Relaxed structures from a DFT study of the aqueous cleavage of the Si-Ge bond of SiH2(GeH3)-GeH3 (a cluster model of SiGe) by HF2⁻ with NH4⁺; 3 further explicit waters, its parts already together

They can include metastable forms and fragments. Learned potentials proposed many of the starting structures.

An intermediate (2 F, 2 Ge, 19 H, 1 N, 3 O and 1 Si atoms, singlet), relaxed in B3LYP-D4 in a continuum of water:
28
pbc="F F F"
Ge -0.904 1.999 -2.522
Si -1.956 0.408 -1.085
Ge -0.156 2.061 1.649
F -2.655 -0.698 -2.112
F 0.475 -3.023 -0.715
N 2.018 -0.808 -1.515
O 2.323 -0.129 1.206
O 0.711 -2.313 1.546
O -1.58 -1.308 2.591
H -1.455 3.418 -2.283
H 0.618 2.026 -2.269
H -1.133 1.637 -4.008
H -1.031 -0.426 -0.294
H -3.112 0.904 -0.307
H -0.655 3.558 1.909
H -1.33 1.405 2.535
H -1.004 1.916 0.277
H 0.547 -2.723 0.296
H 1.414 -1.649 -1.431
H 1.522 -0.067 -2.024
H 2.246 -0.476 -0.55
H 2.879 -1.046 -2.02
H 1.732 0.647 1.417
H 3.15 0.024 1.69
H -0.142 -1.953 1.914
H 1.333 -1.542 1.512
H -1.509 -0.331 2.562
H -2.346 -1.511 2.032
